* (0001) surface of β-Si₃N₄ with 6.0 NH₂ nm⁻² and 6.0 NH nm⁻², etch step (*N)Si(OH)3 + HCOOH(g) → *NH + Si(OCHO)(OH)3(g) (HCOOH breaking the last Si-N back bond; once the site has reacted with 2 H2O), 1.50 nm² cell: transition-state theory on rev-vdW-DF2//r2SCAN+rVV10 (remark: r2SCAN+rVV10 missed its lab check on barriers) common logarithm of the reaction frequency per free site in s⁻¹ at 250 °C, gas supplied at 1 Torr -7.9, common logarithm of the reaction frequency per free site in s⁻¹ at 600 °C, gas supplied at 1 Torr -4.6, lg(k/s⁻¹) at 25 °C, reactant already adsorbed -15.6, lg(k/s⁻¹) at 250 °C, reactant already adsorbed -3.8, lg(k/s⁻¹) at 600 °C, reactant already adsorbed 2.6
* bare monoclinic WO3(001), etch step COF2(g) → COF (on 1 O) + F (on 1 W) (COF2 breaking its C-F bond), 1.08 nm² cell: transition-state theory on r2SCAN+rVV10 (remark: not checked against measurements; a higher saddle may lie on the way) common logarithm of the reaction frequency per free site in s⁻¹ at 250 °C, gas supplied at 1 Torr -4.0, common logarithm of the reaction frequency per free site in s⁻¹ at 600 °C, gas supplied at 1 Torr -2.0, lg(k/s⁻¹) at 25 °C, reactant already adsorbed -8.4, lg(k/s⁻¹) at 250 °C, reactant already adsorbed 0.3, lg(k/s⁻¹) at 600 °C, reactant already adsorbed 5.0
* amorphous SiO2 with 4.1 OH per nm², etch step (*O)3SiF + HCOOH(g) → (*O)2SiF(OCHO) + *OH (HCOOH breaking the Si-O back bond), at the Si that starts bonded to F at 1.59, O at 1.60, O at 1.61 and O at 1.63 Å, whose 1.63 Å bond breaks, 1.45 nm² cell: transition-state theory on HSE06-D3(BJ)//r2SCAN+rVV10 with a CCSD(T) cluster correction (remark: r2SCAN+rVV10 missed its lab check on barriers; one patch of a glass that a learned potential made; one site of one small amorphous model; the reference surface relaxed to a lower form; the surface is metastable, as it has a lower form) decadic logarithm of the barrier-crossing frequency per vacant site in s⁻¹ from the gas at 1 Torr and 250 °C -5.2, decadic logarithm of the barrier-crossing frequency per vacant site in s⁻¹ from the gas at 1 Torr and 600 °C -2.9, log10 of the rate constant in s⁻¹ for passage from the adsorbed state through the TS at 25 °C -10.2, log10 of the rate constant in s⁻¹ for passage from the adsorbed state through the TS at 250 °C -0.9, log10 of the rate constant in s⁻¹ for passage from the adsorbed state through the TS at 600 °C 4.1
* fluorine-terminated m-HfO₂(1̄11) with a F surface density of 18.3 nm⁻², ligand transfer F* + Zn(CH3)2 → CH3* + ZnF(CH3), which hands CH3 to a top Hf atom (originally bonded to 5 F and 3 O), 1.31 nm² cell: transition-state theory on HSE06-D3(BJ)//r2SCAN+rVV10 (remark: r2SCAN+rVV10 missed its lab check on barriers; a lower path may exist; the products lie above the transition state; the starting site has a lower form; the surface is metastable, as it has a lower form) common logarithm of the reaction frequency per free site in s⁻¹ at 150 °C, gas supplied at 1 Torr -2.9, common logarithm of the reaction frequency per free site in s⁻¹ at 250 °C, gas supplied at 1 Torr -2.2, common logarithm of the reaction frequency per free site in s⁻¹ at 350 °C, gas supplied at 1 Torr -1.6, lg(k/s⁻¹) at 150 °C, reactant already adsorbed 2.4, lg(k/s⁻¹) at 250 °C, reactant already adsorbed 4.1, lg(k/s⁻¹) at 350 °C, reactant already adsorbed 5.3
* Si(100)-(2×1), with one F on each dimer atom, etch step (*O)(*Si)(*SiF)SiF + HF(g) → (*O)(*Si)SiF2 + *SiHF (HF breaking the Si-Si dimer bond; O inserted in one of its back bonds), 1.18 nm² cell: transition-state theory on rev-vdW-DF2//r2SCAN+rVV10 (remark: r2SCAN+rVV10 missed its lab check on barriers) decadic logarithm of the barrier-crossing frequency per vacant site in s⁻¹ from the gas at 1 Torr and 25 °C -15.3, decadic logarithm of the barrier-crossing frequency per vacant site in s⁻¹ from the gas at 1 Torr and 250 °C -7.4, decadic logarithm of the barrier-crossing frequency per vacant site in s⁻¹ from the gas at 1 Torr and 600 °C -3.0, log10 of the rate constant in s⁻¹ for passage from the adsorbed state through the TS at 25 °C -10.9, log10 of the rate constant in s⁻¹ for passage from the adsorbed state through the TS at 250 °C -1.1, log10 of the rate constant in s⁻¹ for passage from the adsorbed state through the TS at 600 °C 4.0
* hydroxylated monoclinic ZrO₂(001), with 7.5 bridging OH per nm², etch step *Zr + *OH + HF(g) → *Zr-F + H2O(g) (HF turning OH into H2O), 1.07 nm² cell: transition-state theory on rev-vdW-DF2//r2SCAN+rVV10 (remark: not checked against measurements; the products lie above the transition state) common logarithm of the reaction frequency per free site in s⁻¹ at 600 °C, gas supplied at 1 Torr 4.5
* Si(001)-(2×1)-Cl surface, reaction Ge2H6(g) + Cl* → GeH3* + GeH3Cl(g) (exchange with a surface group; the two bonds swap partners) at a surface Ge atom next to Si, 2.36 nm² cell: transition-state theory on ωB97M-V//r2SCAN+rVV10 (remark: not checked against measurements; a lower path may exist) log10 of the number of barrier crossings per second per free site from the gas at 1 Torr, 400 °C -13.0, log10 of the number of barrier crossings per second per free site from the gas at 1 Torr, 600 °C -9.7, log10 of the number of barrier crossings per second per free site from the gas at 1 Torr, 800 °C -7.5, log10 of the number of barrier crossings per second per free site from the gas at 1 Torr, 1000 °C -6.0, common logarithm of the rate constant in s⁻¹ for the adsorbed reactant to cross the barrier at 400 °C -4.3, common logarithm of the rate constant in s⁻¹ for the adsorbed reactant to cross the barrier at 600 °C -0.7
* W(110), with half a layer of O in threefold hollows (2×1), etch step *W + *OH + HF(g) → *W-F + H2O(g) (HF turning OH into H2O; once the site has reacted with 1 HF), 1.13 nm² cell: transition-state theory on RPBE//r2SCAN+rVV10 (remark: not checked against measurements; the products lie above the transition state) common logarithm of the reaction frequency per free site in s⁻¹ at 25 °C, gas supplied at 1 Torr -2.2, common logarithm of the reaction frequency per free site in s⁻¹ at 250 °C, gas supplied at 1 Torr 0.0, common logarithm of the reaction frequency per free site in s⁻¹ at 600 °C, gas supplied at 1 Torr 1.3, lg(k/s⁻¹) at 25 °C, reactant already adsorbed 4.2, lg(k/s⁻¹) at 250 °C, reactant already adsorbed 8.1
* uncovered AlN (101̄0) crystal face, etch step CH3F(g) → CH3 (on 1 N) + F (on 1 Al) (CH3F breaking its C-F bond), 0.93 nm² cell: transition-state theory on RPBE//r2SCAN+rVV10 (remark: not checked against measurements) decadic logarithm of the barrier-crossing frequency per vacant site in s⁻¹ from the gas at 1 Torr and 250 °C -1.8, decadic logarithm of the barrier-crossing frequency per vacant site in s⁻¹ from the gas at 1 Torr and 600 °C 0.2, log10 of the rate constant in s⁻¹ for passage from the adsorbed state through the TS at 25 °C 0.1, log10 of the rate constant in s⁻¹ for passage from the adsorbed state through the TS at 250 °C 5.5, log10 of the rate constant in s⁻¹ for passage from the adsorbed state through the TS at 600 °C 8.4
* H-covered Ge(110), reaction Si2H6(g) + H* → SiH3* + SiH4(g) (exchange with a surface group; the molecule's Si atom gives one of its own H atoms to the leaving group, and takes the surface's) at a surface Ge atom, 1.36 nm² cell: transition-state theory on ωB97M-V//r2SCAN+rVV10 with a CCSD(T) cluster correction (remark: not checked against measurements) log10 of the number of barrier crossings per second per free site from the gas at 1 Torr, 300 °C -12.2, log10 of the number of barrier crossings per second per free site from the gas at 1 Torr, 400 °C -9.9, log10 of the number of barrier crossings per second per free site from the gas at 1 Torr, 500 °C -8.2, common logarithm of the rate constant in s⁻¹ for the adsorbed reactant to cross the barrier at 300 °C -4.3, common logarithm of the rate constant in s⁻¹ for the adsorbed reactant to cross the barrier at 400 °C -1.8, common logarithm of the rate constant in s⁻¹ for the adsorbed reactant to cross the barrier at 500 °C 0.1
* otherwise unpassivated GaN(101̄0) surface, reaction H2(g) + CH3* → H* + CH4(g) (exchange with a surface group; the molecule's H atom bonds to the surface group's C atom, and the rest of the molecule stays on the surface) at a surface Ga atom, a neighbouring N bears H, 1.32 nm² cell: transition-state theory on rev-vdW-DF2//r2SCAN+rVV10 (remark: not checked against measurements) log10 of the number of barrier crossings per second per free site from the gas at 1 Torr, 700 °C -2.3, log10 of the number of barrier crossings per second per free site from the gas at 1 Torr, 900 °C -1.3, log10 of the number of barrier crossings per second per free site from the gas at 1 Torr, 1100 °C -0.7
* α-AlF3(01-12) with one added AlF3 unit, ligand transfer F* + SiCl(CH3)3 → Cl* + SiF(CH3)3, which hands Cl to the added Al atom (originally bonded to 5 F), 1.92 nm² cell: transition-state theory on RPBE//r2SCAN+rVV10 (remark: r2SCAN+rVV10 missed its lab check on barriers; the barrier may be largely the molecule's release from another site) common logarithm of the reaction frequency per free site in s⁻¹ at 150 °C, gas supplied at 1 Torr -15.2, common logarithm of the reaction frequency per free site in s⁻¹ at 250 °C, gas supplied at 1 Torr -12.1, common logarithm of the reaction frequency per free site in s⁻¹ at 350 °C, gas supplied at 1 Torr -10.0
* clean TiO₂-terminated (001) surface of tetragonal SrTiO₃, etch step CH3Cl(g) → CH3 (on 1 O) + Cl (on 1 Ti) (CH3Cl breaking its C-Cl bond), 1.21 nm² cell: transition-state theory on ωB97M-V//r2SCAN+rVV10 (remark: not checked against measurements) common logarithm of the reaction frequency per free site in s⁻¹ at 25 °C, gas supplied at 1 Torr -14.4, common logarithm of the reaction frequency per free site in s⁻¹ at 250 °C, gas supplied at 1 Torr -7.7, common logarithm of the reaction frequency per free site in s⁻¹ at 600 °C, gas supplied at 1 Torr -3.9, lg(k/s⁻¹) at 25 °C, reactant already adsorbed -14.1, lg(k/s⁻¹) at 250 °C, reactant already adsorbed -3.0, lg(k/s⁻¹) at 600 °C, reactant already adsorbed 2.9
* 4H-SiC(0001̄), otherwise H-terminated, reaction NH3(g) → NH2* + H* (dissociative adsorption) at two neighbouring top atoms (bare C and bare C), 0.98 nm² cell: transition-state theory on HSE06-D3(BJ)//r2SCAN+rVV10 (remark: r2SCAN+rVV10 missed its lab check on barriers; a spin crossing wasn't calculated) log10 of the number of barrier crossings per second per free site from the gas at 1 Torr, 1600 °C 4.8
* clean Ge(001)-2×1, reaction AsH3(g) → AsH2* + H* (dissociative adsorption; AsH2 goes to the Ge atom and H to the Sn atom) at the two atoms of one dimer (bare Ge and bare Sn), 2.56 nm² cell: transition-state theory on HSE06-D3(BJ)//r2SCAN+rVV10 (remark: r2SCAN+rVV10 missed its lab check on barriers) log10 of the number of barrier crossings per second per free site from the gas at 1 Torr, 300 °C 1.9, log10 of the number of barrier crossings per second per free site from the gas at 1 Torr, 400 °C 1.9, log10 of the number of barrier crossings per second per free site from the gas at 1 Torr, 500 °C 2.0, common logarithm of the rate constant in s⁻¹ for the adsorbed reactant to cross the barrier at 300 °C 4.0, common logarithm of the rate constant in s⁻¹ for the adsorbed reactant to cross the barrier at 400 °C 5.2, common logarithm of the rate constant in s⁻¹ for the adsorbed reactant to cross the barrier at 500 °C 6.2
* pristine (110) facet of GaP, reaction PH3(g) → PH2* + H* (dissociative adsorption; PH2 goes to the Ga atom and H to the P atom) at two bonded surface atoms (bare Ga and bare P), 1.25 nm² cell: transition-state theory on rev-vdW-DF2//r2SCAN+rVV10 (remark: r2SCAN+rVV10 missed its lab check on barriers) log10 of the number of barrier crossings per second per free site from the gas at 1 Torr and 400 °C -0.9, log10 of the number of barrier crossings per second per free site from the gas at 1 Torr and 550 °C -0.2, log10 of the number of barrier crossings per second per free site from the gas at 1 Torr and 700 °C 0.3, lg(k/s⁻¹) for passage over the barrier from the adsorbed state at 400 °C 4.2, lg(k/s⁻¹) for passage over the barrier from the adsorbed state at 550 °C 5.7, lg(k/s⁻¹) for passage over the barrier from the adsorbed state at 700 °C 6.8
* clean Si₀.₇₅Ge₀.₂₅(001)-(2×1) strained to Si (−1.0%), reaction GeH4(g) → GeH3* + H* (dissociative adsorption) at the two atoms of one dimer (bare Ge and bare Ge), 2.36 nm² cell: transition-state theory on r2SCAN+rVV10 (remark: this method missed its lab check on barriers; one random arrangement of the alloy) log10 of the number of barrier crossings per second per free site from the gas at 1 Torr, 400 °C 1.1, log10 of the number of barrier crossings per second per free site from the gas at 1 Torr, 600 °C 1.7, log10 of the number of barrier crossings per second per free site from the gas at 1 Torr, 800 °C 2.0, log10 of the number of barrier crossings per second per free site from the gas at 1 Torr, 1000 °C 2.3, common logarithm of the rate constant in s⁻¹ for the adsorbed reactant to cross the barrier at 400 °C 7.8, common logarithm of the rate constant in s⁻¹ for the adsorbed reactant to cross the barrier at 600 °C 8.9
* hydroxylated wurtzite ZnO(0001) surface with a bridging OH density of 5.6 nm⁻², reaction O-GaMe2* + H2O → O-GaMe(OH)* + CH4 (co-reactant's ligand exchange; following O-H* + GaMe3 → O-GaMe2* + CH4; the grafted Ga is bonded to one O and one OH of the surface), 1.08 nm² cell: transition-state theory on ωB97M-V//r2SCAN+rVV10 (remark: r2SCAN+rVV10 missed its lab check on barriers; the barrier may be largely the molecule's release from another site; the polar slab has an unscreened field) log10 of the number of barrier crossings per second per free site from the gas at 1 Torr, 200 °C 0.5, log10 of the number of barrier crossings per second per free site from the gas at 1 Torr, 300 °C 0.6, log10 of the number of barrier crossings per second per free site from the gas at 1 Torr, 400 °C 0.7, common logarithm of the rate constant in s⁻¹ for the adsorbed reactant to cross the barrier at 100 °C -2.7, common logarithm of the rate constant in s⁻¹ for the adsorbed reactant to cross the barrier at 200 °C 0.6, common logarithm of the rate constant in s⁻¹ for the adsorbed reactant to cross the barrier at 300 °C 2.8
* amorphous Al2O3 with 7.2 F per nm², ligand transfer F* + SiCl2(CH3)2 → Cl* + SiFCl(CH3)2, which hands Cl to a top Al atom (originally bonded to 2 O and 2 F), 1.11 nm² cell: transition-state theory on rev-vdW-DF2//r2SCAN+rVV10 (remark: r2SCAN+rVV10 missed its lab check on barriers; one patch of a glass that a learned potential made; the barrier may be largely the molecule's release from another site; the surface is metastable, as it has a lower form) common logarithm of the reaction frequency per free site in s⁻¹ at 150 °C, gas supplied at 1 Torr -2.2, common logarithm of the reaction frequency per free site in s⁻¹ at 250 °C, gas supplied at 1 Torr -1.8, common logarithm of the reaction frequency per free site in s⁻¹ at 350 °C, gas supplied at 1 Torr -1.5, lg(k/s⁻¹) at 150 °C, reactant already adsorbed 2.4, lg(k/s⁻¹) at 250 °C, reactant already adsorbed 4.2, lg(k/s⁻¹) at 350 °C, reactant already adsorbed 5.4